Experiment gives LiInSe2 (Pna21) a static permittivity of 8.5 (orthorhombic). With PBEsol, we obtain for LiInSe<sub>2</sub> [Pna2<sub>1</sub>] a static dielectric constant ε<sub>0</sub> of 8.8. Calculations on a 2D sheet of NiCl<sub>2</sub> (at the lattice parameters of ZnCl<sub>2</sub>) with PBEsol yield a maximum site-projected spin moment of 1.457 μ_B. With LDA, we obtain for TaWMoS6 [P3m1] a N(E) within ~0.2 eV of E<sub>F</sub> of 0.268 states/eV per atom. With SevenNet-0 (machine-learned potential), we obtain for BaSiCO [P3m1] a C<sub>11</sub> of 133.6 GPa, a C<sub>12</sub> of 43.06 GPa, a C<sub>13</sub> of 69.56 GPa, a C<sub>33</sub> of 201.9 GPa and a C<sub>44</sub> of -85.72 GPa. When TiN (cubic, Fm-3m) is measured, the formation enthalpy is -338 kJ/mol (298 K). With PET-OMat-S (machine-learned potential), we obtain for TiN [P6<sub>3</sub>/mmc] an E<sub>f</sub> of -1.51 eV atom⁻¹. With PBEsol, we obtain for LiSbTe<sub>2</sub> [P-3m1] (uniaxial strain ε = -1% along [0001]) (remark: without LO-TO splitting) an ω<sub>max</sub>(Γ) of 256 cm⁻¹. With PBE+D3(BJ), we obtain for TaWMo<sub>2</sub>Se<sub>8</sub> [P-6m2] (-1% (11-20) biaxial strain) a cell parameter a of 3.295 Å, a lattice constant c of 25.14 Å, a theoretical density of 8.295 g cm⁻³, a ⟨d<sub>NN</sub>⟩ of 2.537 Å, a distance from tungsten to the closest atom in its first coordination shell of 2.533 Å and a maximum distance from W to its first-shell neighbors of 2.542 Å. With PET-OMat-S (machine-learned potential), we obtain for Ta<sub>2</sub>W<sub>3</sub>NbC<sub>6</sub> [Cm] an E<sub>f</sub> of -0.21 eV atom⁻¹. Calculations on In<sub>4</sub>As<sub>3</sub>P [P-43m] (+1.6% (001) biaxial strain) with PBE yield a theoretical density of 5.077 g cm⁻³, a ⟨d<sub>NN</sub>⟩ of 2.645 Å, a distance from arsenic to the closest atom in its first coordination shell of 2.684 Å, a maximum distance from As to its first-shell neighbors of 2.685 Å and an out-of-plane strain normal to (001) of -1.782 %. Calculations on Ba<sub>2</sub>BiTaO<sub>6</sub> [Pmm2] (+1.5% (100) biaxial strain) with PBE yield a lowest zone-centre optic mode frequency (negative when imaginary) of -51.25 cm⁻¹, a mean clamped-ion dielectric constant of 4.539 and an orientationally averaged refractive index in the long-wavelength limit of 2.131. Calculations on Cs<sub>2</sub>VPbCl<sub>6</sub> [Fm-3m] with PET-OMat-S (machine-learned potential) (remark: without LO-TO splitting) yield an ω<sub>max</sub>(Γ) of 257 cm⁻¹. Calculations on AgGaSeTe [Fmmm] (at the lattice parameters of InGaSeTe) with PBE yield a computed band gap E<sub>g</sub> of 0.00 eV. Calculations on Zn<sub>3</sub>SeTe<sub>2</sub> [I-4m2] with PBEsol yield a Debye temperature Θ<sub>D</sub> from the average sound velocity of 236.8 K. With PBE, we obtain for Sn<sub>2</sub>Pt<sub>2</sub>S<sub>7</sub>Se [Cm] a hole effective mass (harmonic mean over directions) of 0.754 m₀. Calculations on SnSiO<sub>4</sub> [Pmmm] (external pressure of 10 GPa) with PBE yield a maximum distance from Sn to its first-shell neighbors of 2.054 Å and a (V − V<sub>0</sub>)/V<sub>0</sub> of -4.302 %. Calculations on K<sub>6</sub>ZnTe<sub>4</sub> [P6<sub>3</sub>mc] with PBE yield a volume per atom of 40.2 Å³/atom.